transition-state theory on rev-vdW-DF2//r²SCAN+rVV10 run on OH-terminated amorphous SiO2 (4.1 OH nm⁻²), reaction O-H* + Hf(NMe2)4 → O-Hf(NMe2)3* + HNMe2 (Hf(NMe2)4 = tetrakis(dimethylamido)hafnium) at a full inhibitor layer of butylphosphonic acid (bound by BuPO3H2 + OH* → PC4H10O3* + H2O; 3.4 per nm²), less one molecule per cell,, at a gas pressure of 10 Pa, in a 1.45 nm² simulation cell (remark: not checked against measurements; a higher saddle may lie on the way; an unconfirmed saddle; one patch of a glass that a learned potential made; the slab has a lower form; with estimated vibrations) finished: log k (base 10, k in s⁻¹) for the surface reaction from the adsorbed state at 250 °C = 7.3